Within rev-vdW-DF2, CHNC(CH3)NCH adsorbed on Al/Ru-terminated RuAl(110) (remark: this method missed its lab check; some starts fell apart, so it may be short-lived) is found to have a formation energy (against CH4(g), NH3(g) and H2(g)) of 4.07 eV.
Within r²SCAN+rVV10//rev-vdW-DF2, SiH<sub>3</sub>SiH<sub>2</sub>SiH<sub>2</sub> on N(CH<sub>3</sub>)<sub>2</sub>-covered, Si-terminated TaSi<sub>2</sub>(10-12) (N(CH<sub>3</sub>)<sub>2</sub> coverage 3.9 nm⁻²) (1.53 nm² cell) (remark: the same calculation in rev-vdW-DF2 missed its lab check on clean surfaces; the surface itself rearranges; the layer rearranges into a higher form than its reference, and a lower one may exist; an adsorbed state may be short-lived) is found to have a formation energy (against SiH4(g) and H2(g)) of -0.43 eV and a change in adsorption energy from the clean surface (positive if weaker) of 1.31 eV.
CC(O)CC(CF<sub>3</sub>)O adsorbed on Al/Cu-terminated θ-CuAl<sub>2</sub> (101) slab was studied in r²SCAN+rVV10//rev-vdW-DF2 (remark: the same calculation in rev-vdW-DF2 missed its lab check), where its formation energy (against CH4(g), H2O(g), HF(g) and H2(g)) equals 8.65 eV.
Within rev-vdW-DF2, CHOH adsorbed on a (111) iridium surface already carrying 1.9 ethylcyclopentadienyl ligands per square nanometer (1.61 nm² cell) (remark: this method missed its lab check on clean surfaces) is found to have a formation energy (against CH4(g), H2O(g) and H2(g)) of 1.13 eV.
Hf(HCl)(NH<sub>2</sub>)Cl/HfN(100) with mixed Hf/N termination was studied in rev-vdW-DF2 (remark: this method missed its lab check; some starts fell apart, so it may be short-lived), where its formation energy (against Hf(s), HCl(g), NH3(g) and H2(g)) equals -3.74 eV.
SiH<sub>3</sub>SiH<sub>2</sub>SiH<sub>2</sub> on N(CH<sub>3</sub>)<sub>2</sub>-covered, Si-terminated Mo<sub>3</sub>Si(110) (N(CH<sub>3</sub>)<sub>2</sub> coverage 3.7 nm⁻²) (1.35 nm² cell) was studied in optB88-vdW//rev-vdW-DF2 (remark: the same calculation in rev-vdW-DF2 missed its lab check on clean surfaces; the layer rearranges into a higher form than its reference, and a lower one may exist; the search may have missed a lower arrangement of the layer), where its formation energy (against SiH4(g) and H2(g)) equals -1.42 eV.
Within RPBE//rev-vdW-DF2, CHCHCH adsorbed on the Al-terminated NiAl(100) surface (remark: the same calculation in rev-vdW-DF2 missed its lab check) is found to have a formation energy (against CH4(g) and H2(g)) of 2.62 eV.
Within rev-vdW-DF2, SiH<sub>2</sub>Cl* on Si-terminated RhSi(011) (MnP prototype, b < a < c) at a preadsorbed Cl coverage of 8.8 nm⁻² (1.58 nm² cell) (remark: this method missed its lab check on clean surfaces; the layer rearranges into a higher form than its reference, and a lower one may exist; an adsorbed state may be short-lived) is found to have a formation energy (against SiH4(g), HCl(g) and H2(g)) of -1.51 eV and a change in adsorption energy from the clean surface (positive if weaker) of 0.65 eV.
Within optB88-vdW//rev-vdW-DF2, Cu(CF3C(O)CC(CF3)O)(cod) adsorbed on Al/Cu-terminated η2-CuAl(001) (axes b < c < a) (cod: 1,5-cyclooctadiene) (remark: the same calculation in rev-vdW-DF2 missed its lab check; some starts fell apart, so it may be short-lived) is found to have a formation energy (against Cu(s), CH4(g), H2O(g), HF(g) and H2(g)) of 14.97 eV.
Within r²SCAN, a vacancy on a Si site near the interface of pseudomorphic Ge on (001) Si (2.1 Å into the Si from interface 1, at a site bonded to 4 Si, Fermi level at the VBM of Ge, against Si) (remark: one site in one model; the defect moves or rebonds away from this site; not checked against measurements) is found to have a formation energy (charge -1) of 2.84 eV.
the SiBr<sub>2</sub>CH<sub>3</sub> adsorbate on the Si termination of hexagonal MoSi<sub>2</sub>(10-11) was studied in r²SCAN+rVV10//rev-vdW-DF2 (remark: the same calculation in rev-vdW-DF2 missed its lab check; some starts fell apart, so it may be short-lived), where its formation energy (against CH4(g), SiH4(g), HBr(g) and H2(g)) equals -2.35 eV.
Within HSE, F-doped amorphous Ga-Zn-O (one F_O, Ga:Zn = 1:1) (at an O site originally bonded to Ga at 1.83 Å, Ga at 1.84 Å, Zn at 1.98 Å, Fermi level at the conduction band minimum, against ½F2 and ½O2) (remark: a learned potential made the glass; not checked against measurements; one site in one model; includes a lasting rearrangement of the glass) is found to have a formation energy (charge +1) of 0.49 eV.